Calculated properties

Task: estimate the result of a mean-field microkinetic model on RPBE//rev-vdW-DF2 (worse than guessing on published processes) for thermal ALD of TiSi on Si-terminated TiSi(210) (axes b < c < a) from Ti(CH3)2Cp2, then Si2Cl6, then H2 (doses: 10 Pa for 2 s then 100 Pa for 10 s then 100 Pa for 10 s, with 5 s purges) (remark: this model missed its lab check; growth from the precursor alone may be false; the model has no sink for the precursor's carbon, so any that stays limits growth; some by-products' volatility is assumed; no growth of TiSi; that may be false, as this functional puts deposition too far uphill).
Answer: net Si loading per cycle at T = 100 °C 0.00 atoms/nm², net Ti loading per cycle at T = 100 °C 0.00 atoms/nm², net Si loading per cycle at T = 200 °C 0.00 atoms/nm², net Ti loading per cycle at T = 200 °C 0.00 atoms/nm², net Si loading per cycle at T = 300 °C 0.00 atoms/nm² and net Ti loading per cycle at T = 300 °C 0.00 atoms/nm²

Task: estimate the result of a mean-field microkinetic model on RPBE//rev-vdW-DF2 (worse than guessing on published processes) for thermal ALD of TiSi2 on Si-terminated C49-TiSi2(021) (axes a < c < b) from Ti(CH3CH(CH3)O)4, then SiH4, then H2 (doses: 10 Pa for 2 s then 100 Pa for 10 s then 100 Pa for 10 s, with 5 s purges) (remark: this model missed its lab check; growth from the precursor alone may be false; the model has no sink for the precursor's carbon, so any that stays limits growth; no growth of TiSi2; that may be false, as this functional puts deposition too far uphill).
Answer: net Si loading per cycle at T = 100 °C 0.00 atoms/nm², net Ti loading per cycle at T = 100 °C 0.00 atoms/nm², net Si loading per cycle at T = 200 °C 0.00 atoms/nm², net Ti loading per cycle at T = 200 °C 0.00 atoms/nm², net Si loading per cycle at T = 300 °C 0.017 atoms/nm² and net Ti loading per cycle at T = 300 °C 0.00 atoms/nm²